{"formula": "Cl6 In1 Li2 Rb1", "sg": "R-3", "case": "neutral In interstitial (In_i), 30 atoms per supercell, pure elements as reference", "xc": "HSE06", "formation energy [eV]": 1.5}